Calculated properties

[HSE] 2H-aluminum nitride, Zr_Al–S_N, charge 0, spin 1, about C3v symmetry, nucleus: Zr with 4 N at 2.12 to 2.46 Å and 1 S at 2.43 Å, part of the defect and with the most spin (remark: hardly checked against measurements for such a metal; the orbital term is left out, and may be large; the isotropic part lacks core polarization): Zr-91 spin-dipolar hyperfine constant A_dip (A∥ = A_iso + 2A_dip) = -7.58 MHz
[HSE] monoclinic ZrO2 (P21/c), F on O's site next to N on O's site, charge -1, spin 1/2, on the O site with 4 Zr at a mean 2.21 Å and the O site with 3 Zr at a mean 2.09 Å, about C1 symmetry, nucleus: Zr with 7 O at 2.08 to 2.26 Å, 3.24 Å from the atom with the most spin (remark: hardly checked against measurements for such a metal; the orbital term is left out, and may be large; the isotropic part lacks core polarization): Zr-91 spin-dipolar hyperfine constant A_dip (A∥ = A_iso + 2A_dip) = -7.09 MHz
[PBEsol on HSE06 geometries] ordered Hf0.5Zr0.5O2 (Pc), Ta_Hf–Ga_Hf, polar orthorhombic phase, Hf and Zr in alternate (001) planes, charge -1, spin 1/2, about C1 symmetry, nucleus: Zr with 7 O at 2.03 to 2.29 Å, 3.44 Å from the atom with the most spin (remark: hardly checked against measurements for such a metal; the isotropic part lacks core polarization): Zr-91 spin-dipolar hyperfine constant A_dip (A∥ = A_iso + 2A_dip) = -0.73 MHz
[PBEsol on HSE06 geometries] alpha-quartz silica (P3_221), Zr_Si–P_Si, charge 0, spin 1/2, about C1 symmetry, nucleus: Zr with 5 O at 1.92 to 2.76 Å, part of the defect, 3.15 Å from the atom with the most spin (remark: this charge is never the stable one; the isotropic part lacks core polarization): Zr-91 spin-dipolar hyperfine constant A_dip (A∥ = A_iso + 2A_dip) = 0.32 MHz
[DD-PBE0 on HSE06 geometries] hexagonal lanthanum oxide, O_i–Zr_La, charge +2, spin 1/2, about C1 symmetry, nucleus: Zr with 6 O at 2.05 to 2.33 Å, part of the defect, 2.33 Å from the atom with the most spin (remark: the isotropic part lacks core polarization): Zr-91 spin-dipolar hyperfine constant A_dip (A∥ = A_iso + 2A_dip) = 0.23 MHz
[r²SCAN on HSE06 geometries] zirconium silicate (I4_1/amd), H_i–P_Si, charge -1, spin 1/2, about C1 symmetry, nucleus: Zr with 8 O at 2.20 to 2.36 Å, with the most spin (remark: hardly checked against measurements for such a metal; this charge is never the stable one; the orbital term is left out, and may be large; the isotropic part lacks core polarization; in a test radical the isotropic part was over 25% off the all-electron value): Zr-91 spin-dipolar hyperfine constant A_dip (A∥ = A_iso + 2A_dip) = 21.5 MHz